Simulation summary

We ran ωB97X-D3(BJ) on the BH₂Br + SiH₄ → BH₃ + SiH₃Br TS (ligand exchange, gas phase) (singlet path) and found that its B-Br distance (breaking bond) is 2.12 Å, its B-Br Mayer bond order (breaking bond) is 0.75, its Si-H distance (breaking bond) is 1.83 Å, its Si-H Mayer bond order (breaking bond) is 0.32, its B-H distance (forming bond) is 1.25 Å and its B-H Mayer bond order (forming bond) is 0.63.